Simulation summary

harmonic transition-state theory on optB88-vdW//rev-vdW-DF2 predicts that CH2NC* dissociation into CH2* and CN* on the Co/Si-terminated CoSi(100) surface (remark: the same calculation in rev-vdW-DF2 missed its lab check on barriers) has a log10 of the forward rate constant in s⁻¹ at 200 °C of 3.3, a log10 of the forward rate constant in s⁻¹ at 300 °C of 5.1, a log10 of the forward rate constant in s⁻¹ at 400 °C of 6.3 and a log10(k_rev/s⁻¹) at 300 °C, per site at unit coverages of 4.4.

B2GP-PLYP-D3(BJ)//ωB97X-D3(BJ) predicts that the gas-phase dissociative electron attachment e⁻ + SiF(OMe)3 → SiF(OMe)2 + OCH3⁻ (remark: not checked against measurements) has a 0 K thermochemical threshold energy of 3.81 eV.